{"compound": "rhombohedral GeSe", "space_group": "R3m, #160", "method": "HSE06 with spin-orbit coupling", "minimum direct gap minus fundamental gap from HSE06 with spin-orbit coupling [eV]": 0.02, "Eg(HSE06) − Eg(HSE06+SOC) [eV]": 0.02}
{"compound": "ZnCu₂SiSe₄", "space_group": "Pc, #7", "method": "HSE06 with spin-orbit coupling", "minimum direct gap minus fundamental gap from HSE06 with spin-orbit coupling [eV]": 0.00, "Eg(HSE06) − Eg(HSE06+SOC) [eV]": 0.08}
{"compound": "CuRbO", "space_group": "Cmcm, #63", "method": "HSE06 with spin-orbit coupling", "minimum direct gap minus fundamental gap from HSE06 with spin-orbit coupling [eV]": 0.05, "Eg(HSE06) − Eg(HSE06+SOC) [eV]": 0.00}
{"compound": "K₃SbS₄", "space_group": "I-43m, #217", "method": "HSE06 with spin-orbit coupling", "minimum direct gap minus fundamental gap from HSE06 with spin-orbit coupling [eV]": 0.08, "Eg(HSE06) − Eg(HSE06+SOC) [eV]": 0.01}
{"compound": "ScOI", "space_group": "R-3m", "method": "HSE06 with spin-orbit coupling", "minimum direct gap minus fundamental gap from HSE06 with spin-orbit coupling [eV]": 0.61, "Eg(HSE06) − Eg(HSE06+SOC) [eV]": 0.40}
{"compound": "PaLiP₂", "space_group": "P2₁/c, #14", "method": "HSE06 with spin-orbit coupling", "minimum direct gap minus fundamental gap from HSE06 with spin-orbit coupling [eV]": 0.33, "Eg(HSE06) − Eg(HSE06+SOC) [eV]": 0.03}
{"compound": "kesterite ZnAg₂GeS₄", "space_group": "I-4, #82", "method": "HSE06 with spin-orbit coupling", "minimum direct gap minus fundamental gap from HSE06 with spin-orbit coupling [eV]": 0.00, "Eg(HSE06) − Eg(HSE06+SOC) [eV]": 0.01}
{"compound": "Sn₃PbSe₂S₂", "space_group": "Pm, #6", "method": "HSE06 with spin-orbit coupling", "minimum direct gap minus fundamental gap from HSE06 with spin-orbit coupling [eV]": 0.17, "Eg(HSE06) − Eg(HSE06+SOC) [eV]": 0.19}
{"compound": "AuCsP", "space_group": "C2/m, #12", "method": "HSE06 with spin-orbit coupling", "minimum direct gap minus fundamental gap from HSE06 with spin-orbit coupling [eV]": 0.53, "Eg(HSE06) − Eg(HSE06+SOC) [eV]": 0.02}
{"compound": "Cu2ZnSiS4", "space_group": "Pc", "method": "HSE06 with spin-orbit coupling", "minimum direct gap minus fundamental gap from HSE06 with spin-orbit coupling [eV]": 0.00, "Eg(HSE06) − Eg(HSE06+SOC) [eV]": 0.01}
{"compound": "Ca6SiN2Se", "space_group": "Cmmm", "method": "HSE06 with spin-orbit coupling", "minimum direct gap minus fundamental gap from HSE06 with spin-orbit coupling [eV]": 0.00, "Eg(HSE06) − Eg(HSE06+SOC) [eV]": 0.00}
{"compound": "HgZnSiTe4", "space_group": "I-4", "method": "HSE06 with spin-orbit coupling", "minimum direct gap minus fundamental gap from HSE06 with spin-orbit coupling [eV]": 0.00, "Eg(HSE06) − Eg(HSE06+SOC) [eV]": 0.29}
{"compound": "alpha-SnS", "space_group": "Pnma, #62", "method": "HSE06 with spin-orbit coupling", "minimum direct gap minus fundamental gap from HSE06 with spin-orbit coupling [eV]": 0.21, "Eg(HSE06) − Eg(HSE06+SOC) [eV]": 0.02}
{"compound": "PbGeTeO₆", "space_group": "P312, #149", "method": "HSE06 with spin-orbit coupling", "minimum direct gap minus fundamental gap from HSE06 with spin-orbit coupling [eV]": 0.35, "Eg(HSE06) − Eg(HSE06+SOC) [eV]": 0.15}
{"compound": "CsNaPdP2", "space_group": "Cmcm", "method": "HSE06 with spin-orbit coupling", "minimum direct gap minus fundamental gap from HSE06 with spin-orbit coupling [eV]": 0.13, "Eg(HSE06) − Eg(HSE06+SOC) [eV]": 0.00}
{"compound": "Al₂ZnSiP₄", "space_group": "Pc, #7", "method": "HSE06 with spin-orbit coupling", "minimum direct gap minus fundamental gap from HSE06 with spin-orbit coupling [eV]": 0.12, "Eg(HSE06) − Eg(HSE06+SOC) [eV]": 0.01}
{"compound": "Sb₂Se₃", "space_group": "P6₃mc, #186", "method": "HSE06 with spin-orbit coupling", "minimum direct gap minus fundamental gap from HSE06 with spin-orbit coupling [eV]": 0.00, "Eg(HSE06) − Eg(HSE06+SOC) [eV]": 0.02}
{"compound": "FeOCl-type ZrNCl", "method": "HSE06 with spin-orbit coupling", "minimum direct gap minus fundamental gap from HSE06 with spin-orbit coupling [eV]": 0.00, "Eg(HSE06) − Eg(HSE06+SOC) [eV]": 0.00}
{"compound": "AgSb₂Se₃Cl", "space_group": "C2/m, #12", "method": "HSE06 with spin-orbit coupling", "minimum direct gap minus fundamental gap from HSE06 with spin-orbit coupling [eV]": 0.04, "Eg(HSE06) − Eg(HSE06+SOC) [eV]": 0.07}
{"compound": "2H-TaLiSe₂", "space_group": "P6₃/mmc, #194", "method": "HSE06 with spin-orbit coupling", "minimum direct gap minus fundamental gap from HSE06 with spin-orbit coupling [eV]": 0.56, "Eg(HSE06) − Eg(HSE06+SOC) [eV]": 0.04}
{"compound": "Li2AuAlAs2", "space_group": "Ibam", "method": "HSE06 with spin-orbit coupling", "minimum direct gap minus fundamental gap from HSE06 with spin-orbit coupling [eV]": 0.00, "Eg(HSE06) − Eg(HSE06+SOC) [eV]": 0.02}
{"compound": "TiZrPb₂O₆", "space_group": "I4mm, #107", "method": "HSE06 with spin-orbit coupling", "minimum direct gap minus fundamental gap from HSE06 with spin-orbit coupling [eV]": 0.55, "Eg(HSE06) − Eg(HSE06+SOC) [eV]": 0.28}
{"compound": "3R-ZrCl₂", "space_group": "R3m, #160", "method": "HSE06 with spin-orbit coupling", "minimum direct gap minus fundamental gap from HSE06 with spin-orbit coupling [eV]": 0.64, "Eg(HSE06) − Eg(HSE06+SOC) [eV]": 0.04}